Calculated properties

Formula, Space group, Case, Theory, Lowest Γ-point phonon frequency excluding acoustic modes (imaginary reported as negative) [cm-1]
RbYTiO4, "I4mm, no. 107", -, MACE-MPA-0 (machine-learned potential), -125.7
CsSnClI2, "P4/mmm, no. 123", -, MACE-MPA-0 (machine-learned potential), -80.11
Ti3Ta2Rh4Cu, P4mm, -, MACE-MPA-0 (machine-learned potential), 43.96
ordered Si0.5Sn0.5, "Pmma, no. 51", -, PET-MAD-S 1.6 (machine-learned potential), 78.20
Mg3Sb2, "P-3m1, no. 164", -, DFT (PBEsol), 74.39
Zr3TiSe8, P-43m, -, MACE-MPA-0 (machine-learned potential), 47.96
ordered PbSe0.5Te0.5, "P4mm, no. 99", -1% uniaxial strain along [001], r2SCAN meta-GGA, -42.64
Sn2CGe, "P3m1, no. 156", -, DFT-LDA, 41.78
HgMnSi, "F-43m, no. 216", on the lattice of AuMnSi, DFT (PBE), 195.2
Sr2CaZr2O7, "I4mm, no. 107", -, rigid-ion Morse (force field), -96.51
CdHgZnS3, P3m1, +2% biaxial strain in the (0001) plane, DFT (PBE), 31.56
ThHf2O6, "C2/m, no. 12", -, MACE-MPA-0 (machine-learned potential), 83.00